Computed values

At the DFT (PBEsol) level, the Sr(Na) defect in disodium acetylide (I4_1/acd, no. 142) (with 12.5% strontium) shows a calculated largest gap near EF of 2.953 eV and a calculated gap between the highest occupied and lowest unoccupied levels of 0.000 eV. At the revPBE level, the (110) surface of Mn2ZnAl (P4/mmm) (3.8 Å film) shows a magnetic moment per atom of 1.71 μ_B/atom. According to DFT (PBEsol), the Sn(Al) defect in GaAlO3 (R3c, no. 161) (sublattice concentration 1/8) (remark: doubtful) has an energy of substitution of 6.40 eV. At the DFT (PBE) level, the neutral Si(W) defect in WTi3Si4 (Pmm2, no. 25) (supercell size: 32 atoms) shows a density of states within about 0.4 eV of the Fermi energy of 0.534 states/eV per atom.